{"compound": "Al7Ni", "space_group": "Fm-3m, no. 225", "system": "neutral missing nickel atom, 64-atom cell", "method": "DFT-r2SCAN", "mean outward shift of the defect site's first shell of neighbours [Å]": 0.065, "largest shift of a host atom [Å]": 0.065}
{"compound": "Pt5Ba8", "space_group": "Amm2, no. 38", "system": "neutral missing barium atom (9-fold site), 26-atom cell", "method": "DFT-r2SCAN", "mean outward shift of the defect site's first shell of neighbours [Å]": 0.029, "largest shift of a host atom [Å]": 0.694}
{"compound": "Ge9Si7", "space_group": "Cm, no. 8", "system": "neutral missing silicon atom (site 1 of 7), 48-atom cell", "method": "DFT-r2SCAN", "mean outward shift of the defect site's first shell of neighbours [Å]": -0.187, "largest shift of a host atom [Å]": 0.211}
{"compound": "Au2Pd3Pt", "space_group": "P4/mmm, no. 123", "system": "neutral palladium antisite on the gold site, 24-atom cell", "method": "DFT-r2SCAN", "mean outward shift of the defect site's first shell of neighbours [Å]": -0.012, "largest shift of a host atom [Å]": 0.022}
{"compound": "Sc3Pt2Au", "space_group": "P4/mmm", "system": "neutral Au-on-Pt antisite, 24-atom cell", "method": "DFT-r2SCAN", "mean outward shift of the defect site's first shell of neighbours [Å]": 0.031, "largest shift of a host atom [Å]": 0.103}
{"compound": "Zr3Y5N8", "space_group": "R-3m, no. 166", "system": "neutral missing zirconium atom, 32-atom cell", "method": "DFT-r2SCAN", "mean outward shift of the defect site's first shell of neighbours [Å]": 0.184, "largest shift of a host atom [Å]": 0.207}
{"compound": "ZnPdSr2", "space_group": "R3m, no. 160", "system": "neutral zinc antisite on the palladium site, 28-atom cell", "method": "DFT-r2SCAN", "mean outward shift of the defect site's first shell of neighbours [Å]": -0.015, "largest shift of a host atom [Å]": 0.055}
{"compound": "Al5NiRu5Nb", "space_group": "I-4m2, no. 119", "system": "neutral missing ruthenium atom (next to 6 Al, 2 Nb and 6 Ru), 24-atom cell", "method": "DFT-r2SCAN", "mean outward shift of the defect site's first shell of neighbours [Å]": -0.005, "largest shift of a host atom [Å]": 0.056}
{"compound": "Ag3RbTe2", "space_group": "P-3m1, no. 164", "system": "neutral tellurium antisite on the silver site, 36-atom cell", "method": "DFT-r2SCAN", "mean outward shift of the defect site's first shell of neighbours [Å]": 0.155, "largest shift of a host atom [Å]": 0.447}
{"compound": "Hf6GeAs2", "space_group": "P31m, no. 157", "system": "neutral missing arsenic atom, 27-atom cell", "method": "DFT-r2SCAN", "mean outward shift of the defect site's first shell of neighbours [Å]": -0.020, "largest shift of a host atom [Å]": 0.239}
{"compound": "Ge2SiC", "space_group": "Pm, no. 6", "system": "neutral missing silicon atom (next to 2 Ge and 2 Si), 24-atom cell", "method": "DFT-r2SCAN", "mean outward shift of the defect site's first shell of neighbours [Å]": -0.081, "largest shift of a host atom [Å]": 0.551}
{"compound": "CdSr2As2", "space_group": "Cmc21, no. 36", "system": "neutral missing cadmium atom, 30-atom cell", "method": "DFT-r2SCAN", "mean outward shift of the defect site's first shell of neighbours [Å]": 0.067, "largest shift of a host atom [Å]": 0.297}
{"compound": "GaIn3As4", "space_group": "R3m, no. 160", "system": "neutral missing gallium atom (site 1 of 2), 48-atom cell", "method": "DFT-r2SCAN", "mean outward shift of the defect site's first shell of neighbours [Å]": -0.154, "largest shift of a host atom [Å]": 0.560}
{"compound": "YCu2Bi2Te2O4", "space_group": "I4/mmm", "system": "neutral Cu-on-Te antisite, 33-atom cell", "method": "r²SCAN+D3(BJ)", "mean outward shift of the defect site's first shell of neighbours [Å]": -0.057, "largest shift of a host atom [Å]": 0.122}
{"compound": "MoSc2MgO6", "space_group": "R3, no. 146", "system": "neutral missing molybdenum atom, 40-atom cell", "method": "DFT-r2SCAN", "mean outward shift of the defect site's first shell of neighbours [Å]": 0.232, "largest shift of a host atom [Å]": 0.428}
{"compound": "Ni5AgTe8", "space_group": "I-4m2, no. 119", "system": "neutral missing nickel atom (6-fold site), 28-atom cell", "method": "DFT-r2SCAN", "mean outward shift of the defect site's first shell of neighbours [Å]": -0.004, "largest shift of a host atom [Å]": 0.146}
{"compound": "Pd3Na2O4", "space_group": "Immm, no. 71", "system": "neutral missing oxygen atom, 36-atom cell", "method": "DFT-r2SCAN", "mean outward shift of the defect site's first shell of neighbours [Å]": -0.145, "largest shift of a host atom [Å]": 0.184}
{"compound": "Al2In4P5Sb", "space_group": "P1, no. 1", "system": "neutral aluminum antisite on the indium site (site 4 of 4), 48-atom cell", "method": "DFT-r2SCAN", "mean outward shift of the defect site's first shell of neighbours [Å]": -0.143, "largest shift of a host atom [Å]": 0.151}
{"compound": "Fe3CoP4", "space_group": "Pm", "system": "neutral P vacancy (site 3 of 4), 32-atom cell", "method": "DFT-PBEsol", "mean outward shift of the defect site's first shell of neighbours [Å]": 0.006, "largest shift of a host atom [Å]": 0.108}
{"compound": "BiY4As2Se", "space_group": "P2/m, no. 10", "system": "neutral yttrium antisite on the bismuth site, 32-atom cell", "method": "DFT-r2SCAN", "mean outward shift of the defect site's first shell of neighbours [Å]": 0.155, "largest shift of a host atom [Å]": 0.175}
{"compound": "NiRu2Sc3", "space_group": "P4/mmm, no. 123", "system": "neutral scandium antisite on the ruthenium site, 24-atom cell", "method": "DFT-r2SCAN", "remark": "doubtful: the result may have an error that comes from the set-up or the analysis", "mean outward shift of the defect site's first shell of neighbours [Å]": 0.053}
{"compound": "NbTi4N4", "space_group": "I4/m, no. 87", "system": "neutral missing niobium atom, 36-atom cell", "method": "DFT-r2SCAN", "mean outward shift of the defect site's first shell of neighbours [Å]": 0.026, "largest shift of a host atom [Å]": 0.085}
{"compound": "W2VGeSi5", "space_group": "I4mm, no. 107", "system": "neutral silicon antisite on the germanium site, 36-atom cell", "method": "DFT-r2SCAN", "mean outward shift of the defect site's first shell of neighbours [Å]": -0.025, "largest shift of a host atom [Å]": 0.032}
{"compound": "CoAl3", "space_group": "P42/mnm", "system": "neutral Co vacancy, 32-atom cell", "method": "DFT-r2SCAN", "mean outward shift of the defect site's first shell of neighbours [Å]": -0.059, "largest shift of a host atom [Å]": 0.130}
{"compound": "Al3InAs4", "space_group": "I212121, no. 24", "system": "neutral missing aluminum atom (site 1 of 3), 32-atom cell", "method": "DFT-r2SCAN", "mean outward shift of the defect site's first shell of neighbours [Å]": -0.132, "largest shift of a host atom [Å]": 0.185}
{"compound": "Ti2Ru3Sb2", "space_group": "R3m", "system": "neutral Ti vacancy (7-fold site), 28-atom cell", "method": "DFT-r2SCAN", "mean outward shift of the defect site's first shell of neighbours [Å]": 0.020, "largest shift of a host atom [Å]": 0.077}
{"compound": "NbZr3C2N2", "space_group": "P-6m2, no. 187", "system": "neutral missing carbon atom, 32-atom cell", "method": "DFT-r2SCAN", "mean outward shift of the defect site's first shell of neighbours [Å]": 0.022, "largest shift of a host atom [Å]": 0.121}
{"compound": "InZnPd2", "space_group": "P4/mmm, no. 123", "system": "neutral missing indium atom, 32-atom cell", "method": "DFT-r2SCAN", "mean outward shift of the defect site's first shell of neighbours [Å]": -0.033, "largest shift of a host atom [Å]": 0.189}
{"compound": "Ni8Al", "space_group": "I4/mmm", "system": "neutral Ni vacancy (next to 1 Al and 11 Ni), 27-atom cell", "method": "DFT-r2SCAN", "mean outward shift of the defect site's first shell of neighbours [Å]": -0.017, "largest shift of a host atom [Å]": 0.059}
{"compound": "ZnTiO3", "space_group": "P-1", "system": "neutral O vacancy (2-fold site), 30-atom cell", "method": "DFT-HSE06", "mean outward shift of the defect site's first shell of neighbours [Å]": -0.174, "largest shift of a host atom [Å]": 0.538}
{"compound": "Sn3Nb4", "space_group": "I4/mmm, no. 139", "system": "neutral missing niobium atom (10-fold site), 35-atom cell", "method": "DFT-r2SCAN", "mean outward shift of the defect site's first shell of neighbours [Å]": 0.002, "largest shift of a host atom [Å]": 0.166}
{"compound": "GaPO2S2", "space_group": "P1, no. 1", "system": "neutral phosphorus antisite on the gallium site, 36-atom cell", "method": "DFT-HSE06", "remark": "doubtful: a label or description may not fit the structure that was computed", "mean outward shift of the defect site's first shell of neighbours [Å]": -0.314}